DFT results

a hydrogen-like model (on r2SCAN+rVV10's band mass) predicts that a Vac_As center in orthorhombic Li₃Mg₃SbAs₂ (space group #44) (remark: a hydrogen-like estimate) has a defect's donor level by HSE06, below the conduction-band bottom of 0.03 eV.
the study of a defect in HSE06 (in r2SCAN+rVV10's lattice) predicts that a Hᵢ center in hexagonal aluminium monotelluride (space group #194) has a defect's donor level by HSE06, below the conduction-band bottom of 0.80 eV, a defect's acceptor level by HSE06, above the valence-band top of 0.64 eV, a defect's deepest level by HSE06, from the nearer band edge of 0.64 eV and a formation energy of interstitial H⁺ at the valence-band top, from H2 gas, by HSE06 of 0.81 eV.
the study of a defect in HSE06 (with r2SCAN's lattice and size correction) gives an Ag_Sr center in monoclinic BaSr₅O₆ (space group #12) a defect's donor level by HSE06, below the conduction-band bottom of 3.95 eV, a defect's acceptor level by HSE06, above the valence-band top of 1.08 eV and a defect's deepest level by HSE06, from the nearer band edge of 1.08 eV.
the study of a defect in HSE06 (with r2SCAN's lattice and size correction) gives a Vac_O center in monoclinic ordered Ba₀.₅Sr₀.₅Hf₀.₂₅Zr₀.₇₅O₃ (space group #6) a defect's donor level by HSE06, below the conduction-band bottom of 0.69 eV.
the study of a defect in HSE06 (on r2SCAN's structures) predicts that a Vac_N center in monoclinic Al₃₄(NH)₄(NH₂)N₃₁ (space group #8) has a defect's donor level by HSE06, below the conduction-band bottom of 1.84 eV and a distance of the anion vacancy's deepest level from a band edge, by HSE06 of 1.84 eV.
the study of a defect in HSE06 (with r2SCAN+rVV10's lattice and size correction) predicts that a Vac_S center in tetragonal Ag₂CdSiS₄ (space group #82) has a defect's donor level by HSE06, below the conduction-band bottom of 1.86 eV, a defect's acceptor level by HSE06, above the valence-band top of 2.09 eV and a distance of the anion vacancy's deepest level from a band edge, by HSE06 of 0.59 eV.
the study of a defect in HSE06 (on r2SCAN's structures) predicts that N on O's site in Cs3VO4 (space group Pnma) has a defect's donor level by HSE06, below the conduction-band bottom of 3.98 eV, a defect's acceptor level by HSE06, above the valence-band top of 2.60 eV and a defect's deepest level by HSE06, from the nearer band edge of 2.60 eV.
the study of a defect in HSE06 (with r2SCAN's lattice and size correction) gives O vacancy in LaNdO3 (space group Pna21) (remark: 4f levels left out) a defect's donor level by HSE06, below the conduction-band bottom of 1.16 eV and a defect's deepest level by HSE06, from the nearer band edge of 2.11 eV.
the study of a defect in HSE06 (with r2SCAN+rVV10's lattice and size correction) gives a Hᵢ center in cubic boron monoarsenide a defect's donor level by HSE06, below the conduction-band bottom of 1.07 eV, a defect's acceptor level by HSE06, above the valence-band top of 1.09 eV and a defect's deepest level by HSE06, from the nearer band edge of 0.76 eV.